First-principles data

tetragonal RuCuAl3 in I4mm, neutral Cu vacancy, cell size N_atoms = 25 by MS-B86bl → density of states within about 0.4 eV of the Fermi energy 0.234 states/eV per atom
cubic CaRhCu4 in F-43m by PBEsol → density of states within about 0.4 eV of the Fermi energy 0.404 states/eV per atom
orthorhombic Ge3C2 in Imm2, neutral C vacancy (site 2 of 2), cell size N_atoms = 30 by r2SCAN+D3(BJ)-ATM+SOC → density of states within about 0.4 eV of the Fermi energy 0.128 states/eV per atom
orthorhombic Zr2ZnN in Cmcm by LDA → density of states within about 0.4 eV of the Fermi energy 0.465 states/eV per atom
Ga2Al3 in R-3m, neutral Al interstitial, 65-atom cell by mBEEF → density of states within about 0.4 eV of the Fermi energy 0.356 states/eV per atom
monoclinic Y2SiGe2 in C2/m by mBEEF → density of states within about 0.4 eV of the Fermi energy 0.316 states/eV per atom
tetragonal Pd2AuGa2 in P4/mbm by r2SCAN → density of states within about 0.4 eV of the Fermi energy 0.286 states/eV per atom
L11 PtCu in R-3m, Cd-on-Pt substitution, x_Cd = 12.5% by r2SCAN+SOC → density of states within about 0.4 eV of the Fermi energy 0.479 states/eV per atom
TaMoS3Se in Pmc21 by rVV10 → density of states within about 0.4 eV of the Fermi energy 0.500 states/eV per atom
tetragonal Pd6CuSn2 in P42/mnm by r2SCAN → density of states within about 0.4 eV of the Fermi energy 0.374 states/eV per atom
rhombohedral Ti6HfCN6 in R3m, O-on-N substitution (site 6 of 6), x_O = 16.7% by PBEsol+U → density of states within about 0.4 eV of the Fermi energy 0.422 states/eV per atom
TiRh2Al8 in Immm by r2SCAN → density of states within about 0.4 eV of the Fermi energy 0.338 states/eV per atom
rhombohedral Ti2Mo2C3 in R-3m, neutral Ti vacancy, cell size N_atoms = 28 by PBEsol → density of states within about 0.4 eV of the Fermi energy 0.339 states/eV per atom
hexagonal MgYZn4 in P6/mmm by PBEsol → density of states within about 0.4 eV of the Fermi energy 0.435 states/eV per atom
CoPd5 in R32 by r2SCAN → density of states within about 0.4 eV of the Fermi energy 1.111 states/eV per atom, spin polarization near the Fermi level -38.86 %, maximum site-projected spin moment 2.409 μ_B
tetragonal LaIrAl3 in I4mm, Gd-on-La substitution, 1/5 substitution by HSE06 → density of states within about 0.4 eV of the Fermi energy 0.484 states/eV per atom, spin polarization near the Fermi level 0.68 %, net magnetic moment of the simulation cell (spin only) 7.361 μ_B, maximum site-projected spin moment 7.158 μ_B